Calculated properties

Task: estimate the PBE0-D3(BJ)/SMD//B3LYP-D4 result for the reaction of the OH⁻ anion with Ga(OH)2(H2O)–PH2 (model compound for GaP) that cleaves the Ga–P linkage in water (4 more waters included explicitly, 1 mol dm⁻³ etchant, proceeds by hydrolysis) (remark: this method missed its lab check; in ωB97M-V/SMD it lies below a neighboring minimum, so is no barrier from that side; includes the metal's uptake of water; the metal may hold too few waters).
Answer: Gibbs free energy of the second transition state (H transfer) relative to the separated reactants at 25 °C 11.6 kJ mol⁻¹

Task: estimate the r2SCAN+rVV10 result for substitutional Pt on the S site in freestanding 1T-PtS2 monolayer.
Answer: stable charge state at midgap Fermi level 0.00 e

Q: What does DFT-PBEsol give for Li1 Mo6 S8 in R-3 (DFT-r2SCAN optimised crystal structure)?
A: The ρ₀λ product along a (constant mean free path approximation) is 36.8 ×10⁻¹⁶ Ω m², the resistivity–mean free path product for transport along c, constant-λ approximation is 27.2 ×10⁻¹⁶ Ω m² and the ρ_0λ from the directionally averaged conductivity in the constant-mean-free-path approximation is 32.9 ×10⁻¹⁶ Ω m².

Task: estimate the transition-state theory on optB88-vdW//r2SCAN+rVV10 (no better than guessing on published processes) result for the initial uptake of tetrakis(dimethylamido)molybdenum after the inhibitor acetylacetone (enol) (100 Pa; a full layer wherever it stays) on clean Mo(110) vs. amorphous SiO2 with 4.1 OH/nm² (precursor partial pressure 10 Pa) (remark: r2SCAN+rVV10 missed its lab check on sticking probabilities; first steps on ideal surfaces, not a film's selectivity; one patch of a glass that a learned potential made; the slab has a lower form; this approach missed its lab check on selectivity; uptake on Mo(110) may be too high; uptake on SiO2 may be too high).
Answer: orders of magnitude by which uptake on Mo(110) is faster than on SiO2 at 150 °C -24.9, orders of magnitude by which uptake on Mo(110) is faster than on SiO2 at 250 °C -21.9 and orders of magnitude by which uptake on Mo(110) is faster than on SiO2 at 350 °C -19.9

Q: What does ωB97M-V//ωB97X-D3(BJ) give for ZrBr2⁻ formation by gas-phase elimination of atomic O from ZrOBr2⁻ (remark: not checked against measurements; a ground state's spin is unsure)?
A: The E_diss at 0 K is 8.04 eV.

Task: estimate the r2SCAN+rVV10 result for an isolated slab of 6 cation layers cut parallel to the (-201) plane of β-Ga2O3 (space group C2/m) (indexed on a 12.2 × 3.0 × 5.8 Å cell, 2×1 cell, with 1 × (O replaced by 2 F) on each face per 45 Å² cell) (remark: the same calculation in HSE06 missed its lab check; the k-mesh can miss a band edge).
Answer: bulk-referenced ionization potential (average of the two surfaces) 9.57 eV

Task: estimate the transition-state theory on optB88-vdW//r2SCAN+rVV10 result for WCl5 adsorbed on a full inhibitor layer of bis(dimethylamino)dimethylsilane (bound by SiMe2(NMe2)2 + H* → SiC4H12N* + C2H7N; 2.1 per nm²), less one molecule per cell, on amorphous SiO2 with 4.1×10¹⁴ OH/cm² (10 Pa gas pressure, 1.45 nm² cell) (remark: not checked against measurements; a better pose may have been missed; one patch of a glass that a learned potential made; the reference layer relaxed to a lower form; the slab has a lower form; with estimated vibrations).
Answer: common logarithm of the fraction of sites occupied by the intact molecule at equilibrium at 400 °C, disregarding reactions -6.6

Task: estimate the DFT-PBEsol result for the polar o-phase of Hf0.5Zr0.5O2 (Pca2_1) with Ge substituting 3.12% of the cations and 3.12% of the O sites left vacant without charge compensation (zero stress, single Zr16Hf15GeO62 SQS, homogeneous polarization switching via Pbcm, O ions crossing the cation planes) (remark: not checked against measurements).
Answer: activation barrier for ferroelectric switching 135.9 meV per formula unit, relative energy of the reversed state (initial state = 0, dopants not redistributed) 15.0 meV per formula unit and spontaneous polarization P_s (half the switched charge along c) 66.2 μC/cm2